| formula | system | theory | remark | relative energy ΔE taking the bulk m-phase (P21/c) and isolated H2O at 0 K as zero [meV per cation] | total energy of the corresponding bulk phase relative to the bulk m-phase (P21/c) [meV per cation] |
|---|---|---|---|---|---|
| T-phase (P42/nmc) Hf0.5Zr0.5O2 (110) film with 6 layers of metal ions and vacuum on both sides | orientation given in the axes of a 3.6 × 3.6 × 5.2 Å cell, Hf planes alternating with Zr planes, 3 H2O per surface, in-plane cell area 26 Å² | LDA on r2SCAN+rVV10 geometries | not checked against measurements | -230.0 | 84.7 |
| a free-standing (100) film of 6 cation layers cut from polar orthorhombic (Pca21) ZrO2 | polar axis c, with 3 H2O taken up on each face per 26 Å² cell | HSE06 on r2SCAN+rVV10 geometries | not checked against measurements | -19.0 | 62.7 |